Computed values

MACE-MPA-0 (machine-learned potential) run on Co2Pd5SiGe3 (space group P3m1) finished: formation enthalpy = -0.27 eV per atom
DFT-LDA run on Pt5Rh3 (space group I-4m2) (remark: doubtful: it includes the strain energy of another functional's geometry) finished: formation enthalpy = 0.01 eV per atom
AM05 run on In5Au3Ag3Co (space group P3m1) (remark: doubtful: it includes the strain energy of another functional's geometry) finished: formation enthalpy = 0.08 eV per atom
r²SCAN run on rock-salt GaAs (space group Fm-3m) finished: formation enthalpy = -0.04 eV per atom; vs experiment: GaAs (F-43m): formation enthalpy -17 kcal/mol (298 K)
HSE run on BeK4AsP (space group R3m) finished: formation enthalpy = -0.46 eV per atom
DFT-LDA run on BaIr2B2 (space group I4/mmm) finished: formation enthalpy = -0.56 eV per atom
vdW-DF3-opt1 run on HgCu2GeSTe3 (space group Cm) (remark: doubtful: it includes the strain energy of another functional's geometry) finished: formation enthalpy = -0.11 eV per atom
r2SCAN+rVV10 run on RhSnTe (space group P21/c) (remark: doubtful: it includes the strain energy of another functional's geometry) finished: formation enthalpy = -0.54 eV per atom